Simulation summary

We ran r2SCAN on HSE06 geometries on Mo_{Hf} in monoclinic HfO₂ (P2₁/c) (charge +1, spin 1/2, about C1 symmetry, nucleus: Hf with 7 O at 2.04 to 2.23 Å, 3.41 Å from the atom with the most spin) (remark: hardly checked against measurements for such a metal; the isotropic part lacks core polarization) and found that its isotropic ¹⁷⁷Hf hyperfine coupling a is 24.6 MHz and its axial ¹⁷⁷Hf hyperfine coupling b (A∥ = a + 2b) is 1.08 MHz.